First-principles data

With r²SCAN, we obtain for Sc₅IrIn₄ (P4/mmm) a formation energy of -0.7 eV per atom.
With PET-OMat-S (machine-learned potential), we obtain for MnFe5Ga4 (P4/mmm) (remark: without LO-TO splitting) a highest zone-center phonon frequency of 282 cm⁻¹.
Calculations on Na₃CrH₆ (C2/m) (biaxial ε∥ = -1%, (001) plane) with HSE06+BSE yield a binding energy of the lowest direct exciton of 2.681 eV, an energy of the lowest bright exciton of 3.828 eV and an onset of strong absorption (10 per μm) of 3.700 eV.
Calculations on Nb4V2Mo3 (P-3m1) with r²SCAN yield a lattice constant a of 4.527 Å, a lattice constant c of 8.172 Å, a density of 8.715 g/cm³, a mean distance to the nearest neighbour of 2.679 Å, a shortest distance from Nb to its first shell of neighbours of 2.690 Å and a longest distance from Nb to its first shell of neighbours of 2.792 Å.